First-principles data

cubic Rh (space group #225), constant hydrostatic P = −2 GPa, tension ∥ [111], other σ_ij relaxed, σ and ε referenced to the state under P alone by r²SCAN (remark: run without spin, though a magnetic state lies lower at the highest stress) -> volume change at 1% tensile strain 0.6 %, volume change at 2.5% tensile strain 1.5 %, volume change at 5% tensile strain 3.1 %, volume change at 7.5% tensile strain 4.8 %
tetragonal IrO2 (space group #136), rutile-type structure, in tension along [100], other stresses relaxed by r²SCAN (remark: run without spin, though a magnetic state lies lower at the highest stress) -> volume change at 15% tensile strain 0.7 %, volume change at 17.5% tensile strain 0.8 %, volume change at 20% tensile strain 1.2 %, volume change at 22.5% tensile strain 1.5 %, volume change at 25% tensile strain 2.0 %, volume change at 27.5% tensile strain 2.4 %
hexagonal GaN (space group #186), WZ, (10-10)[0001] shear loading, other σ_ij = 0 by r²SCAN -> relative volume change at 1.4% shear strain 0.0 %, relative volume change at 3.5% shear strain 0.0 %, relative volume change at 7% shear strain -0.1 %, relative volume change at 10.5% shear strain -0.2 %, relative volume change at 14% shear strain -0.4 %, relative volume change at 17.5% shear strain -0.6 %
cubic NTi (space group #225), hydrostatic tensile loading by r²SCAN (remark: run without spin, though a magnetic state lies lower at the highest stress; past the first instability in r2SCAN) -> change in volume at 6% average linear strain 19.1 %, change in volume at 8% average linear strain 26.0 %, change in volume at 10% average linear strain 33.1 %, change in volume at 12% average linear strain 40.5 %, change in volume at 14% average linear strain 48.2 %, change in volume at 16% average linear strain 56.1 %
cubic C (space group #227), [100] compression with full transverse and shear relaxation by r²SCAN -> ΔV/V_0 at a compressive strain of 12% -8.2 %, ΔV/V_0 at a compressive strain of 14% -9.3 %, ΔV/V_0 at a compressive strain of 16% -10.3 %, ΔV/V_0 at a compressive strain of 18% -11.0 %, ΔV/V_0 at a compressive strain of 20% -11.6 %, ΔV/V_0 at a compressive strain of 22% -12.1 %
cubic Cu (space group #225), under [100] uniaxial tensile stress by r²SCAN (remark: past the first instability in r2SCAN) -> volume change at 35% tensile strain 18.7 %, volume change at 37.5% tensile strain 20.5 %, volume change at 40% tensile strain 22.5 %, volume change at 42.5% tensile strain 24.2 %, volume change at 45% tensile strain 26.3 %
rhombohedral Al2O3 (space group #167), corundum-type, [10-1-1] tensile loading, remaining stresses kept at zero by r²SCAN -> volume change at 1% tensile strain 0.5 %, volume change at 2.5% tensile strain 1.3 %, volume change at 5% tensile strain 2.6 %, volume change at 7.5% tensile strain 3.9 %, volume change at 8.8% tensile strain 4.5 %, volume change at 10% tensile strain 5.1 %
hexagonal AlN (space group #186), WZ, (10-10)[0001] shear loading, other σ_ij = 0 by r²SCAN -> relative volume change at 1.4% shear strain 0.0 %, relative volume change at 3.5% shear strain 0.0 %, relative volume change at 7% shear strain -0.1 %, relative volume change at 10.5% shear strain -0.2 %, relative volume change at 14% shear strain -0.3 %, relative volume change at 17.5% shear strain -0.5 %
cubic MgO (space group #225), fully relaxed (110)[1-10] shear deformation by r²SCAN -> relative volume change at 1.4% shear strain 0.0 %, relative volume change at 3.5% shear strain 0.2 %, relative volume change at 7% shear strain 0.8 %, relative volume change at 10.5% shear strain 1.7 %, relative volume change at 14% shear strain 2.9 %
cubic AlNi (space group #221), relaxed [100] tensile loading at a fixed hydrostatic pressure of 4 GPa, with the pressurized crystal as the stress and strain reference by r²SCAN -> volume change at 15% tensile strain 2.5 %, volume change at 17.5% tensile strain 2.9 %, volume change at 20% tensile strain 3.4 %, volume change at 22.5% tensile strain 3.8 %, volume change at 25% tensile strain 4.3 %, volume change at 27.5% tensile strain 5.1 %
cubic BN (space group #216), fully relaxed (111)[11-2] shear deformation by r²SCAN -> relative volume change at 21% shear strain 0.5 %, relative volume change at 24.5% shear strain 0.7 %, relative volume change at 28% shear strain 0.9 %, relative volume change at 30.6% shear strain 1.0 %, relative volume change at 31.5% shear strain 1.2 %, relative volume change at 32.4% shear strain 1.6 %
cubic CoSi2 (space group #225), fluorite structure, [111] tension at a constant hydrostatic pressure of 4 GPa, other stress components relaxed, stress and strain relative to the hydrostatic state by r²SCAN -> volume change at 1% tensile strain 0.4 %, volume change at 2.5% tensile strain 1.0 %, volume change at 5% tensile strain 2.0 %, volume change at 7.5% tensile strain 2.7 %, volume change at 8.8% tensile strain 3.0 %
hexagonal N4Si3 (space group #176), structure type: β-Si3N4, uniaxial loading ⊥ (0001), zero lateral strain by r²SCAN -> volume change at 1.2% tensile strain 1.2 %, volume change at 3% tensile strain 3.0 %, volume change at 6% tensile strain 6.0 %, volume change at 9% tensile strain 9.0 %, volume change at 12% tensile strain 12.0 %, volume change at 15% tensile strain 15.0 %
tetragonal In (space group #139), body-centred tetragonal structure, in tension along [110], other stresses relaxed by r²SCAN (remark: in r2SCAN the structure is unstable, or nearly so, even before it's strained) -> volume change at 1% tensile strain 0.1 %, volume change at 1.75% tensile strain 0.2 %, volume change at 2.1% tensile strain 0.1 %, volume change at 2.5% tensile strain 0.2 %
cubic AsGa (space group #216), (111) equi-biaxial tensile straining with free Poisson relaxation perpendicular to the plane by r²SCAN -> relative volume change at 24% biaxial strain 42.4 %
cubic Si (space group #227), fully relaxed (111)[11-2] shear deformation by r²SCAN -> relative volume change at 1.4% shear strain 0.0 %, relative volume change at 3.5% shear strain 0.0 %, relative volume change at 7% shear strain -0.1 %, relative volume change at 10.5% shear strain -0.3 %, relative volume change at 14% shear strain -0.6 %, relative volume change at 17.5% shear strain -1.0 %
monoclinic HfO2 (space group #14), monoclinic baddeleyite, a < b < c, β = 100°, under (100) biaxial tension with equal in-plane strains and zero out-of-plane normal stress by r²SCAN -> relative volume change at 0.8% biaxial strain 1.0 %, relative volume change at 2% biaxial strain 2.5 %, relative volume change at 3% biaxial strain 3.7 %, relative volume change at 4% biaxial strain 5.1 %, relative volume change at 4.8% biaxial strain 6.3 %, relative volume change at 5% biaxial strain 6.6 %
cubic AlRu (space group #221), relaxed (110)[001] shear, constant hydrostatic P = 4 GPa, stress and strain measured from the pressurized state by r²SCAN (remark: run without spin, though a magnetic state lies lower at the highest stress; past the first instability in r2SCAN) -> relative volume change at 21% shear strain 2.5 %, relative volume change at 24.5% shear strain 3.2 %, relative volume change at 28% shear strain 4.0 %, relative volume change at 31.5% shear strain 4.8 %
cubic Mo (space group #229), under [221] uniaxial tensile stress by r²SCAN (remark: past the first instability in r2SCAN) -> volume change at 22.5% tensile strain 8.9 %, volume change at 25% tensile strain 9.8 %, volume change at 27.5% tensile strain 10.4 %
rhombohedral LiO3Ta (space group #161), LiNbO3 structure, under uniaxial tensile stress along [2-1-13] by r²SCAN -> volume change at 1% tensile strain 0.5 %, volume change at 2.5% tensile strain 1.2 %, volume change at 5% tensile strain 2.6 %, volume change at 7.5% tensile strain 4.1 %, volume change at 8.8% tensile strain 5.1 %, volume change at 10% tensile strain 6.2 %
cubic Al2Au (space group #225), fluorite structure, uniaxial tension along [110], all other stress components relaxed by r²SCAN -> volume change at 15% tensile strain 8.2 %, volume change at 17.5% tensile strain 9.6 %, volume change at 20% tensile strain 11.1 %, volume change at 22.5% tensile strain 12.6 %, volume change at 25% tensile strain 14.2 %
cubic Ir (space group #225), [100] compression with full transverse and shear relaxation by r²SCAN (remark: past the first instability in r2SCAN) -> ΔV/V_0 at a compressive strain of 10% -3.0 %, ΔV/V_0 at a compressive strain of 12% -3.1 %, ΔV/V_0 at a compressive strain of 14% -2.7 %, ΔV/V_0 at a compressive strain of 15% -2.4 %, ΔV/V_0 at a compressive strain of 16% -1.9 %
Ta (space group Im-3m), in compression along [110], other stresses relaxed by r²SCAN -> ΔV/V_0 at a compressive strain of 11.2% -1.2 %, ΔV/V_0 at a compressive strain of 12% -1.0 %, ΔV/V_0 at a compressive strain of 12.5% -0.8 %, ΔV/V_0 at a compressive strain of 13% -0.6 %, ΔV/V_0 at a compressive strain of 14% -0.1 %
cubic W (space group #229), under [111] uniaxial tensile stress by r²SCAN -> volume change at 30% tensile strain 12.4 %
trigonal Al3Pd2 (space group #164), D513 structure, in tension along [0001], other stresses relaxed by r²SCAN -> volume change at 15% tensile strain 6.2 %, volume change at 17.5% tensile strain 6.9 %, volume change at 20% tensile strain 7.7 %, volume change at 22.5% tensile strain 8.4 %
InP (space group #216), ordered alloy formed by replacing 1 out of every 4 In atoms with Ga, neutral In3GaP4 supercell, space group P-43m, (111)[11-2] shear, all other stress components relaxed by r²SCAN -> relative volume change at 42% shear strain -6.0 %, relative volume change at 45.5% shear strain -7.2 %
cubic CdTe (space group #216), fully relaxed (111)[11-2] shear deformation by r²SCAN -> relative volume change at 56% shear strain -11.9 %
rhombohedral LiNbO3 (space group #161), LiNbO3 structure, under uniaxial tensile stress along [10-11] by r²SCAN -> volume change at 1% tensile strain 0.4 %, volume change at 2.5% tensile strain 1.3 %, volume change at 5% tensile strain 2.8 %, volume change at 7.5% tensile strain 4.6 %, volume change at 8.1% tensile strain 5.2 %, volume change at 8.8% tensile strain 5.8 %
cubic Ge (space group #227), uniaxial deformation normal to the (100) planes, Poisson effect suppressed by r²SCAN -> volume change at 18% tensile strain 18.0 %, volume change at 21% tensile strain 21.0 %, volume change at 24% tensile strain 24.0 %, volume change at 27% tensile strain 27.0 %, volume change at 30% tensile strain 30.0 %, volume change at 33% tensile strain 33.0 %
hexagonal MoP (space group #187), WC structure, under uniaxial tensile stress along [10-10] by r²SCAN -> volume change at 15% tensile strain 7.9 %, volume change at 17.5% tensile strain 8.9 %, volume change at 18.4% tensile strain 9.3 %, volume change at 20% tensile strain 9.8 %, volume change at 22.5% tensile strain 10.2 %
cubic Pt (space group #225), fully relaxed (001)[110] shear deformation by r²SCAN (remark: a lower, probably false magnetic state was set aside; past the first instability in r2SCAN) -> relative volume change at 17.5% shear strain 2.0 %
orthorhombic NiSi (space group #62), MnP structure with b < a < c, under uniaxial tensile stress in the [011] direction by r²SCAN (remark: the structure may change to another form before the highest stress) -> volume change at 15% tensile strain 5.4 %, volume change at 17.5% tensile strain 6.3 %, volume change at 18.8% tensile strain 6.7 %, volume change at 19.4% tensile strain 6.8 %